NV⁻ center in 3C-SiC with Ge at the cap site and Sn at both the side and back sites under (−2, 0, 0)% strain / VASP (PBE) / D: 1866 MHz / transverse zero-field splitting E: 93.5 MHz / A<sub>iso</sub>(¹³C, C1): 134 MHz / ¹³C dipolar hyperfine coupling b at C1: 15.7 MHz
negatively charged NV center in diamond with a cap silicon atom at a strain of (+2, +2, 0)% / our DFT code (PBE, 216 sites) / D: 1825 MHz / transverse zero-field splitting E: 274 MHz / A<sub>iso</sub>(¹³C, C1): 111 MHz / ¹³C dipolar hyperfine coupling b at C1: 30.3 MHz